Calculated properties

r²SCAN+rVV10 predicts that the reaction Si-OH + H2O → Si-OH + H2O of one molecule with one Si-OH bond in a-SiO2 with OH:Si = 1:6 (Si36O75H6 cell) (at one 1.61 Å bond in a linkage with Si–O–H angle 120°, chosen for a low saddle-point energy, nearest neighbours 4 O for the attacked Si and 1 H plus 1 Si for the leaving O) (remark: not checked against measurements; the glass is a bond-switching model) has a reactant complex energy with respect to the isolated molecule and the empty glass of -0.84 eV.